First-principles data

gaseous CH3CH2CH2CH2CH2CH2CH2CH2S / ωB97M-V//ωB97X-D3(BJ) (remark: not checked against measurements) / adiabatic ionization energy (AIE) including structural rearrangement of the cation 6.54 eV
α-cristobalite SiO2(101) surface with 4.9 Cl atoms per nm², reaction SiMe3(NMe2) → SiMe3* + NMe2* (opening one of the surface's Si-O bonds; SiMe3(NMe2) = (dimethylamino)trimethylsilane), cell footprint 1.63 nm² / rev-vdW-DF2//r²SCAN+rVV10 (remark: r2SCAN+rVV10 missed its lab check on barriers) / surface reaction barrier starting from the adsorbed state 2.85 eV / apparent barrier (transition state vs. separated reactants) 2.46 eV
an extra Rh atom in amorphous Si3N4, charge -1, Fermi level at mid-gap, mean over cells' lowest sites / DD-PBE0 on r²SCAN geometries (remark: not checked against measurements; a learned potential made the glass; the guest binds to a flaw of the glass in some cells) / solution energy relative to a free Rh atom -3.23 eV
the fcc Cu(111) / one sheet of 2H-TaS2 / fcc Cu(111) junction, listed from the bottom up, matched at 12:7:12 surface cells, strained by up to 0.4%, each crystal's close-packed rows turned from the last one's by 11° then 11°, the two leads aligned, taking the sheet's zigzag rows / r²SCAN+rVV10 (remark: an idealized interface) / net charge per unit area of the bottom Cu from Bader analysis 2.3 e/nm² / net Bader charge per area of the 2H-TaS2 -4.6 e/nm² / areal Bader charge density of the top Cu 2.3 e/nm²
Si3Ge (P-4m2) with Bi on 6.25% of the Ge sites (7.5×10²⁰ cm⁻³), ordered alloy, periodic array of neutral dopants, at the undoped r2SCAN lattice, no spin-orbit coupling / LAK on r²SCAN geometries (remark: not checked against measurements) / free-electron density normalized to the dopant density (n/N_dop) 1
(0001)-oriented β-Si3N4 with surface concentrations of 6.0 × 10¹⁴ NH2/cm² and 6.0 × 10¹⁴ NH/cm², Hf atom (in C3H9HfO3; bonded to 3 O, and to 4 N of the surface) of the adsorbed product of the step N-H* + Hf(OMe)4 → N-Hf(OMe)3* + MeOH, adsorbate coverage of 0.67 per nm² / HSE06 ΔSCF on r²SCAN+rVV10 geometries (remark: its lab check passed, but had no case like this; its calibration, in a metal, may not carry over; the product may have lower forms; less sure for a transition metal in a compound) / BE(Hf 4f7/2) relative to E_vac of the surface prior to adsorption (single-line experimental calibration) 19.52 eV
SiPh(OMe)3 adsorbed on hydroxylated monoclinic HfO2(-111), with 2.3 terminal OH and 2.3 bridging OH per nm², molecular adsorption, coverage 0.76 nm⁻² / r²SCAN+rVV10 / energy cost of deforming the surface to its adsorbed geometry 0.53 eV / deformation energy of the adsorbate 1.87 eV / interaction energy between the deformed adsorbate and the deformed surface -4.70 eV / adsorption energy contribution from nonlocal vdW correlation -0.93 eV
reaction Ni(tmeda)Cl2* + SiCl3* → Ni(tmeda)Cl* + SiCl4* on Ni/Si-terminated NiSi(111), tmeda: tetramethylethylenediamine / harmonic transition-state theory on optB88-vdW//rev-vdW-DF2 (remark: the same calculation in rev-vdW-DF2 missed its lab check on barriers; the path may rise further; only an estimate, as no saddle converged) / log10 of the forward reaction rate per site in s⁻¹ at unit coverages and 200 °C 6.3 / log10 of the forward reaction rate per site in s⁻¹ at unit coverages and 300 °C 7.3 / log10 of the forward reaction rate per site in s⁻¹ at unit coverages and 400 °C 7.9 / log10 of the reverse rate constant in s⁻¹ at 300 °C, per site at unit coverages 4.7
cyclo[C(C(C)(CH3))CHCHC(CH3)CHCH]* + O* → cyclo[C(C(C)(CH3))CHCHC(CH2)CHCH]* + OH* on Ru(0001) / RPBE//rev-vdW-DF2 (remark: not checked against measurements) / ΔEr (each adsorbed species calculated separately) 0.55 eV
amorphous Ga-Zn-O with Ga:Zn = 2:1, Ga atom (bonded to 4 O; 2.76 Å from the defect) at an O vacancy (charge +2; the missing O was bonded to 3 Ga; nearest metals Ga at 2.2 Å, Ga at 2.2 Å, Ga at 2.8 Å, Ga at 3.3 Å and Zn at 3.4 Å) / r2SCAN (remark: such values missed their lab check; a learned potential made the glass; includes a lasting rearrangement of the glass) / ⁷¹Ga quadrupolar coupling constant C_Q 37.6 MHz / quadrupolar asymmetry parameter ηQ 0.40
amorphous InGaZnO4, O atom (neighbours Ga at 1.82 Å (which has 4 O), Zn at 2.04 Å (5 O), In at 2.10 Å (5 O)), defect-free, quenched sample 5 / r2SCAN (remark: not checked against measurements; a learned potential made the glass) / initial-state O 1s core-level shift (CLS) from the mean O binding energy in the defect-free film -0.18 eV
gas-phase reaction AsEt3 + HF → AsEt2F + C2H6 / PBE0-D3(BJ) / reaction enthalpy at 298 K -46.7 kJ mol⁻¹ / reaction entropy change at 298 K, 1 bar 17 J/(mol K)
TaP (I4_1md), substrate-free layer, 0.57 nm thick, parallel to the (001) plane, asymmetric slab of 4 atomic layers, Ta-terminated top surface, T = 300 K, transport along the lower-conductivity in-plane <100> direction / r2SCAN (remark: not checked against measurements; magnetic here, unlike the bulk, perhaps spuriously; functionals differ widely on its moments) / ballistic conductance normalised to width 2.69 G₀/nm / ballistic Landauer conductance per cross-sectional area G/A 0.366 ×10¹⁵ S/m² / conductance per unit cross section relative to bulk in the ballistic limit 7.16 / σ/σ_bulk in the constant relaxation time approximation with τ = τ_bulk 4.45 / majority-spin fraction of the ballistic conductance 55 %
unpassivated, adsorbate-free Si(001) surface, 2×1, reaction NH3(g) → NH2* + H* (dissociative adsorption) at the two atoms of one dimer (bare Ge and bare Ge), cell cross-section 2.36 nm² parallel to the surface / transition-state theory on rev-vdW-DF2//r²SCAN+rVV10 (remark: r2SCAN+rVV10 missed its lab check on barriers; the adsorbed state is at another site) / log10 of the rate constant in s⁻¹ from the adsorbed state at 400 °C 1.3 / log10 of the rate constant in s⁻¹ from the adsorbed state at 600 °C 3.9 / log10 of the rate constant in s⁻¹ from the adsorbed state at 800 °C 5.6 / log10 of the rate constant in s⁻¹ from the adsorbed state at 1000 °C 6.8
a-InGaZnO (In:Ga:Zn = 2:3:1), nearest metal to an H on metal at an O vacancy holding one H (charge -1; with two electrons trapped on metals) / r²SCAN ΔSCF (remark: not checked against measurements; a learned potential made the glass; without the cell's charged background, about 0.2 eV higher per unit of positive charge; most sites may ionize in a larger cell; some sites include a lasting rearrangement of the glass; most sites are probably less stable than at charge +1) / Ga 2p ⟨ΔEb⟩ over 6 Ga sites (zero at the mean Ga binding energy of the film without defects) -0.08 eV / ΔEB(Ga 2p) relative to the Ga average in the defect-free film (minimum of 6 Ga sites) -0.37 eV / highest Ga 2p core-level shift among 6 Ga sites, relative to the mean Ga 2p binding energy of the defect-free film 0.34 eV
bare RuAl(110), surface Ru atom (bonded to 6 Al and 4 Ru, and to S of the adsorbate; 0.1 Å above the adsorbate-free surface's top heavy atom; one of 2 alike) beside intact adsorbed MeSH, coverage 1.00 per nm² / r²SCAN+rVV10 (remark: at best metastable, as a reacted form is lower) / shortest Ru–Al bond length 2.58 Å / maximum Ru–Al bond length 2.71 Å / length of the shortest ruthenium–ruthenium bond 2.93 Å / maximum Ru–Ru bond length 3.08 Å / surface–adsorbate Ru–S bond length 2.30 Å